Calculated properties

clean Cu(100), Cl atom (bonded to 4 Cu of the surface; one of 2 alike) of reacted Cl2 (split into 2 × Cl (on Cu)), adsorbate coverage of 0.99 per nm² by r2SCAN+rVV10 (remark: other products may be lower) → distance from Cl to the nearest surface Cu atom 2.45 angstrom, maximum Cl–Cu bond distance to the substrate 2.46 angstrom, z − z(top heavy atom of the adsorbate-free surface) 1.7 angstrom